First-principles data

r2SCAN+rVV10 predicts that the reaction GeCl4(g) → GeCl3* + Cl* (dissociative adsorption) at the two atoms of the upper terrace's last dimer (bare Si and bare Si) on 2×1-reconstructed Si(001) with rebonded SB steps, otherwise H-terminated (4.73 nm² cell) has a zero-point correction to E_a from the adsorbed state of 0.00 eV, a zero-point energy correction to the transition-state energy relative to the separated reactants of 0.00 eV, a zero-point correction to E_ads before reaction of 0.00 eV and a ΔE_ZPE of the product state, referenced to the separated reactants of 0.03 eV.
r2SCAN+rVV10 gives the reaction NH3(g) → NH2* + H* (dissociative adsorption; NH2 goes to the Ga atom and H to the N atom) at two top atoms that face each other across a trough (bare Ga and bare N) on clean GaN(10-10) (1.32 nm² cell) a zero-point correction to E_a from the adsorbed state of -0.14 eV, a zero-point energy correction to the transition-state energy relative to the separated reactants of -0.02 eV, a zero-point correction to E_ads before reaction of 0.12 eV and a ΔE_ZPE of the product state, referenced to the separated reactants of 0.06 eV.
r2SCAN+rVV10 predicts that the reaction O-H* + MnCp2 → O-Mn(C5H5)* + CpH (first ligand exchange) on hydroxylated α-Al2O3 substrate, (0001) face, bridging OH site density 15.3 nm⁻² (1.37 nm² cell) (remark: the saddle covers only a later part of the step) has a zero-point correction to E_a from the adsorbed state of -0.22 eV and a zero-point energy correction to the transition-state energy relative to the separated reactants of -0.14 eV.
r2SCAN+rVV10 predicts that the reaction O-TaCl4* + H2 → O-TaHCl3* + HCl (co-reactant's ligand exchange; following O-H* + TaCl5 → O-TaCl4* + HCl; the grafted Ta is bonded to one O and one OH of the surface) on α-cristobalite SiO2(101) at a hydroxyl coverage of 4.9 nm⁻² (one OH per silanol Si) (1.63 nm² cell) has a ΔE_ZPE for the forward barrier from the adsorbed state of 0.05 eV, a zero-point energy correction to the transition-state energy relative to the separated reactants of 0.09 eV, a zero-point correction to the adsorption energy of the unreacted molecule of 0.04 eV and a zero-point contribution to the reaction energy, with reactants and products each at infinite separation of 0.06 eV.
r2SCAN+rVV10 gives the reaction O-SiH2(NEt2)* + H2O → O-SiH2(OH)* + HNEt2 (co-reactant's ligand exchange; following O-H* + SiH2(NEt2)2 → O-SiH2(NEt2)* + HNEt2; the grafted Si is bonded to one O of the surface) on hydroxylated (-111) surface of monoclinic HfO2, bearing 2.3 terminal and 2.3 bridging OH groups per square nanometre (1.31 nm² cell) a zero-point correction to E_a from the adsorbed state of 0.04 eV, a zero-point energy correction to the transition-state energy relative to the separated reactants of 0.15 eV, a zero-point correction to E_ads before reaction of 0.11 eV and a ΔE_ZPE of the overall reaction, from separated reactants to separated products of 0.10 eV.
r2SCAN+rVV10 predicts that the etch step (*N)2(*NH)Si(SH) + HF(g) + H2O(g) → (*N)2SiF(SH) + *NH2 + H2O(g) (HF breaking the Si-N back bond (to *NH), with H2O as the proton's relay) on β-Si3N4(0001) with 6.0 NH2 and 6.0 NH per nm² (1.50 nm² cell) (remark: a proton is already shared or passed in the adsorbed state) has a ZPE(TS) − ZPE(adsorbed reactant) of 0.01 eV and a change in zero-point energy on co-adsorption of the two molecules before they react of 0.22 eV.
r2SCAN+rVV10 predicts that the ligand transfer Cl* + BBr3 → Br* + BClBr2, which hands Br to a top Cu atom (originally bonded to 3 Cl) on CuCl(110) (1.60 nm² cell) (remark: the whole slab distorted, so it may not be the real surface) has a zero-point vibrational energy correction to the barrier from the adsorbed state of 0.00 eV, a zero-point energy correction to the transition-state energy, relative to the separated reactants of 0.01 eV and a ΔZPE of adsorption before reaction of 0.01 eV.
r2SCAN+rVV10 predicts that the etch step (*Ge)GeCl3 → *GeCl + GeCl2(g) (GeCl2 leaving; once the site has reacted with 2 HCl) on Ge(111):H (1 H per top Ge) (1.25 nm² cell) has a ZPE correction to the activation barrier of -0.03 eV.
r2SCAN+rVV10 predicts that the reaction O-H* + SnI4 → O-SnI3* + HI (first ligand exchange) on hydroxylated bixbyite In2O3(111), OH_br density = 3.4 nm⁻² (br = bridging) (1.78 nm² cell) (remark: the saddle may be that of another motion) has a zero-point correction to E_a from the adsorbed state of -0.16 eV and a zero-point energy correction to the transition-state energy relative to the separated reactants of -0.14 eV.
r2SCAN+rVV10 predicts that the reaction C5H5* → C5H4* + H* (ligand's decomposition on a metal; following CpH → C5H5* + H) on bare Al(111) surface (1.10 nm² cell) has a zero-point energy correction to the activation energy of -0.24 eV and a zero-point energy correction to the reaction energy of -0.17 eV.
r2SCAN+rVV10 gives the ligand transfer O* + GeF4 → O-GeF3* + F*, which hands F to a top Zn atom (originally bonded to 3 O) on clean wurtzite ZnO(10-10) surface (1.34 nm² cell) (remark: the saddle covers only a later part of the step) a zero-point vibrational energy correction to the barrier from the adsorbed state of -0.02 eV and a zero-point energy correction to the transition-state energy, relative to the separated reactants of 0.01 eV.
r2SCAN+rVV10 predicts that the reaction ZnEt2 → ZnEt* + Et* (dissociative adsorption) on bare InP(110) surface (1.47 nm² cell) has a zero-point correction to E_a from the adsorbed state of 0.01 eV, a zero-point energy correction to the transition-state energy relative to the separated reactants of -0.02 eV, a zero-point correction to E_ads before reaction of -0.03 eV and a ΔE_ZPE of the product state, referenced to the separated reactants of 0.01 eV.
r2SCAN+rVV10 predicts that the etch step (*As)2(*AsH)InBr → the surface without it + InBr(g) (InBr leaving; once the site has reacted with 1 HBr) on bare InAs(110) surface (1.57 nm² cell) (remark: the saddle covers only part of the step) has a ZPE correction to the activation energy of -0.04 eV.
r2SCAN+rVV10 gives the reaction B2H6 → H* + B2H5* (dissociative adsorption) on bare TiN(100) surface (1.16 nm² cell) a zero-point correction to E_a from the adsorbed state of -0.15 eV, a zero-point energy correction to the transition-state energy relative to the separated reactants of -0.12 eV, a zero-point correction to E_ads before reaction of 0.03 eV and a ΔE_ZPE of the product state, referenced to the separated reactants of -0.08 eV.
r2SCAN+rVV10 predicts that the etch step (*NH)(*O)Si(OH)2 + H2O(g) → (*O)Si(OH)3 + *NH2 (H2O breaking the Si-N back bond, with a neighbouring group of the surface as the proton's relay; once the site has reacted with 1 H2O) on non-crystalline Si2N2O with functional groups at areal densities of 1.7 nm⁻² (NH2), 3.4 nm⁻² (OH) and 3.4 nm⁻² (NH) (at the Si that starts bonded to O at 1.62, O at 1.63, O at 1.66 and N at 1.71 Å, whose 1.71 Å bond breaks, 1.18 nm² cell) (remark: one patch of a glass that a learned potential made; one site of one small amorphous model; the surface is metastable, as it has a lower form) has a ZPE(TS) − ZPE(adsorbed reactant) of -0.04 eV, a ZPE correction to the transition-state energy relative to the separated reactants of 0.05 eV and a ΔZPE for reactant adsorption of 0.09 eV.
r2SCAN+rVV10 predicts that the reaction O-H* + AlMe3 → O-AlMe2* + CH4 (first ligand exchange) on hydroxylated β-Ga2O3(010), with 5.8 terminal OH and 5.8 bridging OH per nm² (1.37 nm² cell) has a zero-point correction to E_a from the adsorbed state of -0.08 eV, a zero-point energy correction to the transition-state energy relative to the separated reactants of -0.01 eV, a zero-point correction to E_ads before reaction of 0.07 eV and a ΔE_ZPE of the overall reaction, from separated reactants to separated products of 0.07 eV.